DFT results

Task: estimate the vdW-DF2 result for AlNaTe2 (space group #164).
Answer: CBM effective mass 0.34 m₀

In experiments on Ga2Te3 (α, cubic, F-43m), the electron mass is 0.39 m_e.
Q: What does GGA-PBEsol give for Ga2Te3 (space group #109)?
A: The CBM effective mass is 0.33 m₀.

Task: estimate the r²SCAN result for MgSe (space group P42/mnm).
Answer: CBM effective mass 0.23 m₀

Task: estimate the GGA-PBEsol result for BaBi2CaH2Zn2 (space group #6) (SL with (m, n) = (2, 2)).
Answer: CBM effective mass 0.04 m₀